First-principles data

Q: What does rev-vdW-DF2 give for Hf4ZrTiS2Se10 (P1)?
A: The energy of mixing from Hf2TiSSe5 and Hf2ZrSSe5 in the Cm structure is 1.761 meV/atom.